Computed values

Cl-exchanged β-Si3N4(0001) (6.0 NH2 and 6.0 NH per nm², 6.0 NH2→Cl exchanges per nm²), one impact of a neutral 50 eV Ar atom, normal incidence, aimed 0.1 Å from the highest Si atom, on a line passing 1.00 Å from an Cl 1.7 Å above the top and 0.10 Å from an Si 0.1 Å below the top, slab at 0 K, depths below the host's highest atom, negative above it / r2SCAN molecular dynamics (remark: one trajectory, not a mean) / depth of the projectile at t = 32.1 fs -1.51 Å / depth of the projectile at t = 72.7 fs -0.63 Å / depth of the projectile at t = 125.9 fs -1.47 Å / depth of the projectile at t = 191.3 fs -3.57 Å / depth of the projectile at t = 238.8 fs -5.21 Å
amorphous SiO2 with 4.1 nm⁻² Si-CH3, one impact of a neutral 15 eV Ar atom, normally incident, straight-line path 0.98 Å from one H at a height of 1.2 Å above the top and 1.54 Å from a second H at a height of 1.4 Å above the top, Ts = 0 K, depth positive into the host from its highest atom, negative above / r2SCAN molecular dynamics (remark: one trajectory, not a mean; a learned potential made the glass) / depth of the projectile at t = 1.3 fs -4.01 Å / depth of the projectile at t = 8.8 fs -3.38 Å / depth of the projectile at t = 16.3 fs -2.75 Å / depth of the projectile at t = 25.3 fs -2.07 Å / depth of the projectile at t = 31.3 fs -1.69 Å / depth of the projectile at t = 35.8 fs -1.43 Å